Computed values

With r2SCAN+rVV10, we obtain for Zr$_2$PCl$_2$ in R$\bar{3}$m, No. 166 a difference between the maximum and minimum plasma frequencies of 4.85 eV. Calculations on Bi7Ni2I4 in C2/m with r2SCAN+rVV10 yield a difference between the maximum and minimum plasma frequencies of 3.31 eV. With r2SCAN+rVV10, we obtain for CsPd5BiS2 in Amm2 a difference between the maximum and minimum plasma frequencies of 4.18 eV.